First-principles data

- diffusion of the pair of substitutional Ni and a vacancy on Si sites along the (114)[1-10] symmetric tilt grain boundary in C11b MoSi2: RPBE (remark: not checked against measurements; may be too low, as the bulk's cell is small) migration barrier in the easiest direction minus the bulk's, plus the segregation energy -3.64 eV
- diffusion of the Si vacancy along the coincidence interface of tetragonal MoSi2(110) with Ti-terminated TiN(111), domain-matched at 4:9 surface unit cells, 0.1° twist, TiN carrying strains of 0.9% and 0.6%: PBEsol (remark: the same calculation in r2SCAN missed its lab check; an idealized interface) migration barrier in the easiest direction minus the bulk's, plus the segregation energy 0.15 eV